the formation of [Ti(C₆H₅O₃)(OH)₃(H₂O)] from [Ti(OH)₄(H₂O)₂] and C₆H₆O₃ in aqueous solution with release of 2 H₂O (ligand, in any protonation state: maltolate) was studied in ωB97M-V/SMD//B3LYP-D4 with 12 explicit outer waters (remark: not checked against measurements, and ωB97M-V/SMD's mean absolute error on binding constants is 1.8 log units), where its log Keq at 25 °C equals 11.5 and its standard free energy of reaction (ΔG°_r, 25 °C) equals -65.7 kJ/mol.
Within r²SCAN, interstitial H in amorphous In-Ga-Zn oxide (In:Ga:Zn = 2:3:1) (charge -1, as a hydroxyl whose O is bonded to Zn at 1.96 Å, In at 2.20 Å, In at 2.23 Å, with the next O 1.64 Å from H) (remark: a learned potential made the glass; this method's wavenumbers just missed their lab check) is found to have an O-H stretching frequency in the harmonic approximation of 3146 cm⁻¹, an O–H distance of 0.992 Å and a Bader charge of the hydrogen atom of 0.64 e.
Within r²SCAN, oxygen vacancy near the a-SiO₂/a-InGaZnO₄ interface (model 2) (a-SiO₂ side, 5.7 Å from interface 2, site with 2 Si nearest neighbors, Fermi level at the valence band maximum of a-InGaZnO₄, O₂ molecule reference) (remark: one site in one model; not converged with the cell's size; not checked against measurements) is found to have a defect formation energy E_f for q = +1 of 4.24 eV.
Within rev-vdW-DF2, an ordered monolayer of the thiol C12H23F3S (R-SH → RS* + ½ H2, R = 12,12,12-trifluorododecyl) on clean W(110) (surface density 3.54 molecules per nm², 1 in each cell) (remark: this kind of calculation missed its lab check) is found to have a height of the monolayer's topmost atom above that of the uncoated surface, excluding hydrogen atoms of 13.5 Å.
the antipolar Pbca phase of ZrO₂ with In and Nb substituted on 6.25% and 6.25% of the cation sites, respectively (no applied stress, one SQS realization with cell contents Zr₂₈In₂Nb₂O₆₄) was studied in r²SCAN (remark: not checked against measurements), where its energy relative to the polar orthorhombic Pca2_1 phase equals -6.8 meV per formula unit.
Within r²SCAN, an O atom (bonded to 2 In and 1 Ga; 2.88 Å from the defect) at an O vacancy (charge 0; the missing O was bonded to 3 In; nearest metals In at 1.7 Å, In at 1.8 Å, In at 2.1 Å, Zn at 3.1 Å and In at 3.2 Å) in amorphous InGaZnO4 (remark: not checked against measurements; a learned potential made the glass; with the core hole its sign may differ) is found to have an initial-state ΔBE(O 1s) vs. the O mean in the defect-free film of -0.20 eV and an initial-state oxygen 1s core-electron binding energy minus that of the same atom without the defect of 0.00 eV.
Within B2GP-PLYP-D3(BJ)//ωB97X-D3(BJ), e + CuCl(N₂) → N₂ + CuCl+ + 2e (dissociative ionization, gas phase) (remark: not checked against measurements) is found to have a thermochemical reaction threshold ΔE(0 K) of 11.29 eV.
Within ωB97M-V//ωB97X-D3(BJ), the gas-phase reaction Si(CH3)3(N(CH3)2) + SiH3NHSiH3 → Si(CH3)3(N(SiH3)2) + HN(CH3)2 (second reactant: a molecular model of an imide bridge; surface modeled: silicon nitride) (remark: not checked against measurements) is found to have a ΔH of reaction at 298 K of -18.6 kJ/mol, a Gibbs free energy change for the reaction at 100 °C and 1 bar of -11.5 kJ/mol, a Gibbs free energy change for the reaction at 200 °C and 1 bar of -10.1 kJ/mol, a Gibbs free energy change for the reaction at 300 °C and 1 bar of -8.6 kJ/mol and a Gibbs free energy change for the reaction at 400 °C and 1 bar of -7.2 kJ/mol.
Within transition-state theory on r2SCAN+rVV10, the reaction Mg-O + HF → Mg-F + H-O of one molecule with one Mg-O bond in MgSiO₃ glass (at one 3.05 Å bond picked as typical, with the attacked Mg bonded to 5 O, and the leaving O to 2 Si at angles of 77° and 149° to the bond) (remark: not checked against measurements; a learned potential made the glass; other bonds change too; the search is unsure in glasses with a metal; the attacked bond doesn't fully break; counted from a lower form of the glass; no tunnelling or back reaction) is found to have a log10 per-bond rate (s⁻¹, equilibrated with 1 bar of gas, 400 °C) of 2.0 and a log10 per-bond rate (s⁻¹, equilibrated with 1 bar of gas, 900 °C) of 3.5.
the gas-phase silylation Ni(CH2CHCH2)Cp + SiH2Cl2 → Ni(SiHCl2)Cp + CH3CHCH2 was studied in PW6B95-D3(BJ)//ωB97X-D3(BJ) (remark: not checked against measurements; a ground state's spin is unsure), where its ΔH of reaction at 298 K equals 36.8 kJ/mol.
Within HSE06 on r2SCAN geometries, an O atom (bonded to 2 In and 2 Zn; 3.07 Å from the defect) at an O vacancy holding two H (charge +2; as one H on metal and a hydroxyl; the missing O was bonded to 2 Ga and 1 Zn; nearest metals Ga at 1.8 Å, Zn at 1.9 Å, Ga at 2.0 Å, Ga at 3.2 Å and Ga at 3.4 Å) in amorphous oxide with a metal composition of In:Ga:Zn = 1:1:4 (remark: such values missed their lab check; a learned potential made the glass) is found to have a C_Q(¹⁷O) of 3.12 MHz.
Within HSE06 on r2SCAN geometries (VASP), the Ni interstitial at an extrinsic (111) SF in germanium (Ge) [Fd3̄m, no. 227] (in the q = 0 charge state) (remark: not checked against measurements) is found to have a ΔE_seg (most stable site in or adjacent to the fault, < 0 if bound) of -0.111 eV.
Within r2SCAN+rVV10, one H2 molecule in hydrogenated amorphous silicon nitride (SiN:H) with 20% H (modelled as Si44N62H26) (at one cell's bottleneck, in a ring of 8 Si and 8 N atoms, centred 1.86 Å from the nearest atom of the undisturbed glass, closest contact H to N 1.91 Å, at the transition state) (remark: the glass is a bond-switching model) is found to have a net Bader charge on the molecule of -0.04 e, a bond length r of the molecule of 0.743 Å, a displacement of the most displaced atom of the amorphous host of 0.41 Å and a deformation energy of the glass of 0.26 eV.
Within rev-vdW-DF2, Al(Me-amd) adsorbed on Al-terminated θ-CuAl2(001) (Me-amd: N,N'-dimethylacetamidinate) is found to have a minimum Al-Al bond length between adsorbate and surface of 2.56 Å, a shortest Al-Cu distance (adsorbate Al, surface Cu) of 2.67 Å, a shortest N-Al distance (adsorbate N, surface Al) of 1.95 Å, a shortest C-Al distance (adsorbate C, surface Al) of 2.05 Å, an adsorbate Al–N bond length of 2.04 Å and a r_max(C–N), adsorbate-internal bonds of 1.52 Å.
Within optB88-vdW//rev-vdW-DF2, Mo(cyclo[CCHCHCHCHCH]) adsorbed on Mo/Si-terminated tetragonal MoSi2(110) (remark: the same calculation in rev-vdW-DF2 missed its lab check) is found to have a reaction energy of formation from solid molybdenum, gaseous CH₄ and gaseous H₂ of 6.46 eV.
the gas-phase reaction Hf(N(CH3)2)4 → Hf(CH3NCH2)(N(CH3)2)2 + HN(CH3)2 was studied in RPBE//PBE0-D3(BJ) (remark: not checked against measurements), where its molar reaction enthalpy at 298 K equals 198.4 kJ/mol.